First-principles data

crystal & symmetry & system & functional & remark & result \\
\hline
Mg$_2$CdZnTe$_4$ & Pmm2 & +1.12% shear strain between [010] and [100] & GW (G0W0@HSE06) & - & calculated min. direct gap 2.857 eV \\
CuRh2MgB & No. 123 & - & DFT-HSE06 & - & average volume per atom 13.0 Å³/atom \\
NaAg$_4$Cl$_5$ & I4/mmm & - & DFT-PBEsol & - & C13 38.42 GPa; C33 74.20 GPa; C44 6.22 GPa; Hill-averaged Poisson ratio 0.409; longitudinal wave velocity of the polycrystalline aggregate 3.468 km s⁻¹; v$_t$ (polycrystal) 1.362 km s⁻¹ \\
RbAlBr$_6$ & P1 & - & DD-r²SCANH & - & calculated band-gap energy 5.13 eV \\
HfTaNb$_2$C$_2$ & P3m1 & - & PET-OMAD-S (machine-learned potential) & - & C44 47.38 GPa; Hill-averaged Poisson ratio 0.325; longitudinal wave velocity of the polycrystalline aggregate 5.011 km s⁻¹; v$_t$ (polycrystal) 2.549 km s⁻¹; Debye characteristic temperature from elastic data 350.8 K \\
Cd$_3$ZnSe$_3$Te & Cm & -0.75% uniaxial strain along [100] & MACE-MPA-0 (machine-learned potential) & - & average volume per atom 30.0 Å³/atom \\
NaScAg$_2$Cl$_6$ & R3 & +0.75% biaxial strain in the (0001) plane & DFT-r2SCAN & - & average volume per atom 24.1 Å³/atom \\
Hf$_4$N & Pm-3m & - & DFT (LDA) & - & electronic density of states near the Fermi level (within about 0.2 eV) 0.879 states/eV per atom \\
cubic zirconium(IV) oxide & Fm-3m & - & DFT (LDA) & - & E − E(Pnma) -10.67 meV/atom \\
Ir$_2$CuNi & I-4m2 & - & DFT-PBEsol & without LO-TO splitting & highest optical phonon frequency at Γ 245 1/cm \\
KAgZn3O4 & Cm & +2.4% biaxial strain in the (010) plane & DFT-HSE06 & without LO-TO splitting & highest optical phonon frequency at Γ 578 1/cm \\
MgPb2SSe2 & P-3m1 & - & PET-OMAD-S (machine-learned potential) & - & Voigt–Reuss–Hill shear modulus 30.00 GPa; Young's modulus E in the Hill approximation 75.90 GPa; C11 89.11 GPa; C12 30.97 GPa; C13 39.24 GPa; C33 87.71 GPa \\
RbAlS$_2$ & C2/c & - & DFT-PBEsol & - & average high-frequency dielectric constant 3.559; n$_∞$ (orientational average) 1.887 \\
Ir$_2$Hg$_5$ & C2/m & - & DFT-r2SCAN & - & mean bond length between the Hg site and its 12 nearest neighbours 3.307 angstrom \\
scandium disilicide (ScSi$_2$) & Cmcm & - & DFT (LDA) & - & electronic density of states near the Fermi level (within about 0.2 eV) 0.383 states/eV per atom \\
PtNiCr2N & No. 123 & - & DFT-PBEsol & - & average volume per atom 11.0 Å³/atom \\
Al2CO & I-42d & - & DFT-PBEsol & - & K$_0$ 159 GPa \\
Ba$_4$SiGeS$_4$Se$_4$ & Pm & +1.5% uniaxial strain along [010] & DFT-PBEsol & - & lowest q = 0 optical phonon frequency ν$_{opt}$ (minus sign if imaginary) 47.68 1/cm; average high-frequency dielectric constant 5.603; n$_∞$ (orientational average) 2.367 \\
Ge$_2$SiC & P-4m2 & at 6 GPa & DFT-r2SCAN & - & lattice constant a 3.511 angstrom; unit-cell parameter c 5.076 angstrom; calculated density 4.919 g/cm³; mean distance to the closest neighbouring atom 2.114 angstrom; distance from silicon to the closest atom in its first coordination shell 2.288 angstrom; largest Si–ligand distance in the first coordination shell 2.288 angstrom \\
Mg4AuIn & I422 & - & DFT-r2SCAN & without LO-TO splitting & highest optical phonon frequency at Γ 259 1/cm \\
V2Os3 & I4/mmm & - & DFT-HSE06 & - & formation enthalpy -0.24 eV atom⁻¹ \\
MoAl & Pm-3m & - & DFT-HSE06 & - & calculated band-gap energy 0.00 eV \\
molybdenum(VI) sulfide (MoS$_3$) & Imma & +2% biaxial strain in the (001) plane & DFT-r2SCAN & - & lowest q = 0 optical phonon frequency ν$_{opt}$ (minus sign if imaginary) -138.7 1/cm \\
Ti$_2$PtRe & P4/mmm & - & HISS & - & calculated band-gap energy 0.00 eV \\